When a stack of MoSe2, WSe2 and MoSe2 (bottom to top) in AbA CaC AcA stacking (sites lettered from the bottom, anions in capitals, strained to a common lattice) is calculated with r²SCAN+rVV10 (remark: not checked against measurements), the charge transfer (CT) in electrons from lower layer 1 to upper layer 2 is -2.57 ×10¹² cm⁻² and the charge transfer (CT) in electrons from lower layer 2 to upper layer 3 is 1.15 ×10¹² cm⁻².

We ran r²SCAN+rVV10 on a stack of MoS2, WS2 and WS2 (bottom to top) in AbA CaC BcB stacking (atomic planes listed from the bottom, A/B/C for anions, layers strained to share one in-plane unit cell) (remark: not checked against measurements) and found that its charge transfer (CT) in electrons from lower layer 1 to upper layer 2 is -2.71 ×10¹² cm⁻² and its charge transfer (CT) in electrons from lower layer 2 to upper layer 3 is -1.60 ×10¹² cm⁻².